Simulation summary

Crystal; Symmetry; Case; Method; Result; expt.
zirconium tin selenide (ZrSnSe4); P2/m; -; r2SCAN+rVV10; magnetization M 0.00 Bohr magnetons per atom; -
GeS; Cmcm; -; DFT-HSE06; calculated Eg 0.83 eV; GeS (orthorhombic): band gap 1.6 eV (indirect)
silver technetium oxide (AgTcO4); Pmn2_1; -; DFT-r2SCAN; magnetization M 0.00 Bohr magnetons per atom; -
PtGeS; Pmn2_1; -; DFT-HSE06; calculated minimum vertical gap between the valence and conduction bands 1.71 eV; -
barium calcium germanide (BaCaGe4); P6/mmm; wavelength: 800, thickness: 10; DFT-PBEsol; "C* value in CIELAB colour space 7; α_sol (flat surface) 41 %; visible light transmission (VLT) at 10 nm film thickness 27 %; width of the energy window where the principal components of Re ε differ in sign 0.00 eV; reflectance contrast between polarisations at 800 nm 19 points"; -
rubidium lead oxide (Rb2Pb2O3); I2_13; -; DFT-r2SCAN; mean atomic volume 24.1 Å^3/atom; -
K2Ga2As2O7; P-3m1; -; DFT-HSE06; calculated minimum vertical gap between the valence and conduction bands 5.61 eV; -
CoGaO3; R-3; -; r2SCAN+U; magnetization M 0.00 Bohr magnetons per atom; -
scandium titanium nitride (Sc2TiN3); P-3m1; wavelength: 633, thickness: 10; DFT-PBEsol; "spectrally averaged (400–700 nm) volume-normalised absorption of a small nanosphere in water 13.4 μm² per μm³; spectrally averaged (700–1350 nm) volume-normalised absorption of a small nanosphere in water 16.9 μm² per μm³; imaginary part of the interband dielectric function averaged over 800–2500 nm 12.1"; -
LiTiPd2 intermetallic; P4/mmm; -; DFT-r2SCAN; mean atomic volume 14.5 Å^3/atom; -
BiI2Br; Imm2; -; DFT-r2SCAN; magnetization M 0.00 Bohr magnetons per atom; -
actinium iridium boride (AcIrB); Cmce; -; r2SCAN, from the Fermi surface; average plasma frequency ωp 2.12 eV; -
barium ruthenium hydride (Ba2RuH6); Fm-3m; -; DFT-HSE06; calculated Eg 3.21 eV; -
scandium beryllium phosphide (Sc2Be2P3); R-3m; -; DFT-r2SCAN; magnetization M 0.00 Bohr magnetons per atom; -
magnesium ruthenium silicide (MgRu2Si2); I4/mmm; -; DFT-r2SCAN; "density ρ 6.00 g/cm^3; energy above the convex hull of competing phases 34 meV per atom; cohesive energy Ec 5.26 eV atom⁻¹; D(EF) 0.19 per eV per atom"; -
perovskite-type RbNbO3; Amm2; -; DFT-PBEsol; density ρ 5.59 g/cm^3; -